Computed values

Rb4PBr (P-6m2) by LDA (remark: doubtful) → mean density of states in a window of roughly ±0.2 eV centred on EF 0.076 states/eV per atom
MoTe2, 2D form by PBE → work function 4.50 eV